We ran PBEsol ΔSCF on r2SCAN+rVV10 geometries on a surface Ti atom (bonded to 5 O, and to O of the adsorbate; 1.5 Å below the adsorbate-free surface's top heavy atom) beside intact adsorbed BuPO3H2 on TiO$_{2}$(001) (anatase, hydroxylated, terminal OH at 4.7 nm⁻²) (coverage = 0.78/nm2) (remark: its lab check passed, but had no case like this; the real surface's full reconstruction is left out; its calibration, in a metal, may not carry over; less sure for a transition metal in a compound) and found that its Ti 2p3/2 binding energy (referenced to the vacuum level of the adsorbate-free surface, calibrated to one measured line) is 463.17 eV.

When a surface Ti atom (bonded to 5 N, and to Ga of the adsorbate; 0.1 Å below the adsorbate-free surface's top heavy atom) beside intact adsorbed GaCl3 on bare TiN(100) (coverage 0.86 per nm²) is calculated with RPBE ΔSCF on r2SCAN+rVV10 geometries (remark: its lab check passed, but had no case like this; partly dissociated, with a bond stretched by over 18%; its calibration, in a metal, may not carry over; at best metastable, as a reacted form is lower), the E$_{B}$(Ti 2p3/2) (E$_{F}$ = 0, calibrated to one experimental line) is 454.85 eV.